DFT results

| Formula | Symmetry | Method | r2SCAN Reuss-averaged bulk modulus at 300 K [GPa] |
|---|---|---|---|
| cubic Mg$_{2}$MoO$_{4}$ | Fd$\bar{3}$m | r2SCAN, Reuss's bound at 300 K | 157.9 |
| orthorhombic Ca$_{2}$SnS$_{4}$ | Pbam | r2SCAN+rVV10, Reuss's bound at 300 K | 59.9 |